crystal, system, theory, remark, segregation energy from the same sort of site in bulk CuAl2 (negative if bound) at the most stable site [eV]
cobalt substituted on the Cu sublattice at the symmetric (101)[010] tilt grain boundary in θ-CuAl2, 1.08 solute atoms/nm², DFT (PBEsol), not checked against measurements; a lower structure of the clean boundary exists, -0.19